[transition-state theory on r2SCAN+rVV10] a single Os adatom at an A step (with a square microfacet) of Os(0001) (remark: this method missed its lab check on barriers): rate per path of descending the step by a hop (25 °C) = 4.4e-06 s⁻¹, rate per path of descending the step by a hop (100 °C) = 0.019 s⁻¹, rate per path of descending the step by a hop (250 °C) = 250 s⁻¹, rate per path of descending the step by a hop (400 °C) = 48000 s⁻¹